gaseous TaCl2I, name: dichloroiodotantalum by PBE0-D3(BJ)//ωB97X-D3(BJ) (remark: not checked against measurements; a ground state's spin is unsure) => vertical IE 7.52 eV, adiabatic ionization energy 7.33 eV, adiabatic electron affinity (EA_a) 1.62 eV
alpha-GeTe (R3m), C on Te's site, in the growth that favours it most, with chemical potentials relative to the elements of 0 eV for C and -0.08 eV for Te by r2SCAN+rVV10 with HSE06 band edges (remark: not checked against measurements) => energy of formation for net charge -2 with the electron chemical potential at the VBM 3.62 eV, formation energy (E$_F$ = E$_g$/2) 2.91 eV
isolated system of one neutral neon atom and one neutral lanthanum atom, ΔE = E$_{pair}$ − ΣE_atom, lowest electronic state identified by scalar-relativistic PBE0 (remark: not checked against measurements) => interaction potential at an internuclear distance of 3 Å 0.088 eV
isolated system of one neutral copper atom and one neutral ruthenium atom, ΔE = E$_{pair}$ − ΣE_atom, lowest electronic state identified by scalar-relativistic CCSD(T) (remark: not checked against measurements; less sure, as one determinant describes the pair poorly) => interaction potential at an internuclear distance of 1 Å 122.0 eV, interaction potential at an internuclear distance of 1.1 Å 75.78 eV, interaction potential at an internuclear distance of 1.2 Å 46.96 eV, interaction potential at an internuclear distance of 1.5 Å 11.13 eV